Computed values

- Ge3 Si2 Y3 (space group No. 189): r²SCAN interband ε2 (3 eV) 14, interband ε2 (5 eV) 9.3